Simulation summary

formula  space group  theory  result
BiB2O4F  #145  DFT-r2SCAN  powder d_eff 2.54 pm/V; max. d_SHG (all polarizations parallel) 3.94 pm/V; Miller δ 0.140 pm/V
C12H16AgBF4N4O2  #81  DFT-r2SCAN  powder d_eff 0.60 pm/V; max. d_SHG (all polarizations parallel) 0.83 pm/V; Miller δ 0.235 pm/V
HgZn2Se3  #9  DFT-r2SCAN  powder d_eff 49.9 pm/V; max. d_SHG (all polarizations parallel) 70.4 pm/V; Miller δ 0.159 pm/V
h-YInO3  -  DFT-r2SCAN  powder d_eff 0.72 pm/V; max. d_SHG (all polarizations parallel) 0.82 pm/V; Miller δ 0.025 pm/V
Na2GeO3  #36  DFT-r2SCAN  powder d_eff 0.17 pm/V; max. d_SHG (all polarizations parallel) 0.29 pm/V; Miller δ 0.044 pm/V
Cd3SeS2  Fdd2  DFT-r2SCAN  powder d_eff 16.5 pm/V; max. d_SHG (all polarizations parallel) 22.6 pm/V; Miller δ 0.147 pm/V
ZnIn2Se2S2  #5  DFT-r2SCAN  powder d_eff 23.9 pm/V; max. d_SHG (all polarizations parallel) 35.9 pm/V; Miller δ 0.166 pm/V
metanatrolite (Na2Al2Si3O10)  #5  DFT-r2SCAN  powder d_eff 0.10 pm/V; max. d_SHG (all polarizations parallel) 0.15 pm/V; Miller δ 0.037 pm/V
Ta2O5  C2/m  r2SCAN+rVV10  powder d_eff 0.00 pm/V; max. d_SHG (all polarizations parallel) 0.00 pm/V
InSnF3  #8  DFT-r2SCAN  powder d_eff 9.80 pm/V; max. d_SHG (all polarizations parallel) 16.6 pm/V; Miller δ 0.270 pm/V
VIrSn  F-43m  DFT-r2SCAN  powder d_eff 185 pm/V; max. d_SHG (all polarizations parallel) 252 pm/V; n 5.248; Miller δ 0.010 pm/V
Ag3SbO4  P4122  DFT-r2SCAN  powder d_eff 0.00 pm/V; max. d_SHG (all polarizations parallel) 0.00 pm/V
wurtzite InP  #186  DFT-r2SCAN  powder d_eff 35.7 pm/V; max. d_SHG (all polarizations parallel) 77.8 pm/V; Miller δ 0.063 pm/V
Cu3NbSeS3  #160  DFT-r2SCAN  powder d_eff 7.93 pm/V; max. d_SHG (all polarizations parallel) 10.9 pm/V; Miller δ 0.052 pm/V
CaZn2WN4  #31  DFT-r2SCAN  powder d_eff 10.1 pm/V; max. d_SHG (all polarizations parallel) 13.5 pm/V; Miller δ 0.086 pm/V
RhPS  #29  DFT-r2SCAN  powder d_eff 16.0 pm/V; max. d_SHG (all polarizations parallel) 26.4 pm/V; Miller δ 0.006 pm/V
wurtz-stannite Li2CdGeO4  -  DFT-r2SCAN  powder d_eff 0.74 pm/V; max. d_SHG (all polarizations parallel) 1.71 pm/V; Miller δ 0.061 pm/V
Mg2ZnSeS2  #36  DFT-r2SCAN  powder d_eff 2.09 pm/V; max. d_SHG (all polarizations parallel) 3.54 pm/V; Miller δ 0.051 pm/V
BaAu2SnSe3S  #1  DFT-r2SCAN  powder d_eff 20.9 pm/V; max. d_SHG (all polarizations parallel) 41.3 pm/V; Miller δ 0.090 pm/V
Ta2W2O11  #5  DFT-r2SCAN  powder d_eff 3.56 pm/V; max. d_SHG (all polarizations parallel) 6.02 pm/V; Miller δ 0.174 pm/V
Sr3CaHf4O12  #6  DFT-r2SCAN  powder d_eff 0.27 pm/V; max. d_SHG (all polarizations parallel) 0.50 pm/V; Miller δ 0.009 pm/V
SrCaGa4O8  Imm2  DFT-r2SCAN  powder d_eff 0.80 pm/V; max. d_SHG (all polarizations parallel) 1.50 pm/V; Miller δ 0.068 pm/V
Ba5In4Te4S7  #44  DFT-r2SCAN  powder d_eff 5.95 pm/V; max. d_SHG (all polarizations parallel) 10.4 pm/V; Miller δ 0.051 pm/V
In3(PO4)2  #220  DFT-r2SCAN  powder d_eff 1.77 pm/V; max. d_SHG (all polarizations parallel) 2.42 pm/V; n 1.931; Miller δ 0.087 pm/V